Task: estimate the r2SCAN+rVV10 result for a substrate-free ZrO₂ film with a thickness of 8 cation layers, cut parallel to the (101) plane of the polar Pca21 crystal (c as the polar axis, biaxial strain of +3%, OH⁻/H⁺ adsorbed on the positive/negative polar surfaces, 1 each per 39 Å²) (remark: not checked against measurements; sensitive to the arrangement of H; the k-mesh can miss a band edge).
Answer: ionisation energy (polarization's positive face) 7.04 eV, ionisation energy (polarization's negative face) 5.48 eV, electron affinity (polarization's positive face) 3.55 eV, electron affinity (polarization's negative face) 1.99 eV and calculated band gap (counting any surface states) 3.49 eV

Task: estimate the HSE06 on r2SCAN+rVV10 geometries result for a freestanding Hf₀.₅Zr₀.₅O₂ membrane with (110) faces and 8 cation layers, derived from the monoclinic P21/c polymorph (Hf and Zr occupying alternate planes, +3% equibiaxial strain, adsorbate-free) (remark: not checked against measurements; the k-mesh can miss a band edge).
Answer: ionisation energy (mean of both faces) 6.80 eV, electron affinity (mean of both faces) 1.68 eV and calculated band gap (counting any surface states) 5.12 eV

Q: What does r2SCAN+rVV10 give for a substrate-free HfO₂ film with a thickness of 5 cation layers, cut parallel to the (111) plane of the polar Pca21 crystal (polar c axis, F⁻ adsorption on the positive face and H⁺ adsorption on the negative face, 1 of each per 45 Å² surface cell) (remark: not checked against measurements; sensitive to the arrangement of H; the k-mesh can miss a band edge)?
A: The ionisation energy (polarization's positive face) is 7.62 eV, the ionisation energy (polarization's negative face) is 6.19 eV, the electron affinity (polarization's positive face) is 2.98 eV, the electron affinity (polarization's negative face) is 1.55 eV and the calculated band gap (counting any surface states) is 4.64 eV.